Calculated properties

Si dangling bond (backed by three C) with Sb in place of the Si near the interface of nitrided SiO2 on the polar faces of 4H-SiC, Si-face 4H-SiC(0001)/nitrided SiO2 interface 1, 0.7 Å on the 4H-SiC side
functional: HISS
remark: one site in one model; one charge is only metastable; the same calculation in HSE06 missed its lab check
thermodynamic transition level ε(+2/+1) relative to the 4H-SiC valence band maximum: -0.64 eV